ScPdAuAg (I-4m2), neutral Au-on-Sc antisite, 32-atom cell by HSE06 hybrid DFT => N(E) within ~0.4 eV of EF 0.341 states/eV per atom
HfZrNb2N4 (P-6m2), neutral Hf-on-Zr antisite, 32-atom cell by DFT (PBEsol) => N(E) within ~0.4 eV of EF 0.362 states/eV per atom